1. intermetallic Mg2Co3Ga, (10-10)-oriented slab, film thickness ~8 Å, plane indexed on the ordered lattice, Cu replacing the outermost Co atoms: hybrid DFT (HSE06) (remark: doubtful) E_vac − EF 3.61 eV
2. Ru2Si (ruthenium silicide) (space group #62), (010)-oriented surface, slab thickness = 8.0 Å: r²SCAN+D3(BJ) E_vac − EF 4.78 eV
3. Sr3BiS4 (strontium bismuth sulfide) (space group #139), (100)-oriented surface, slab thickness = 15.0 Å: DFT (r2SCAN) (remark: doubtful) E_vac − EF 2.08 eV
4. intermetallic TaW6 (space group #139), (101)-oriented surface, slab thickness = 9.4 Å: DFT (PBEsol) E_vac − EF 4.17 eV
5. HfV2B6 (hafnium vanadium boride) (space group #191), (10-10)-oriented surface, slab thickness = 18.2 Å: DFT (PBEsol) E_vac − EF 5.38 eV
6. BaIrO5 (barium iridium oxide) (space group #2), (010)-oriented surface, slab thickness = 11.6 Å: MS-PBEl E_vac − EF 4.83 eV
7. intermetallic HfCuZn (space group #189), (10-10)-oriented surface, slab thickness = 17.5 Å: HSE12 E_vac − EF 3.91 eV
8. AgCu7 (space group I4/mmm), (100) surface, 5.5 Å film: DFT (PBEsol) E_vac − EF 4.68 eV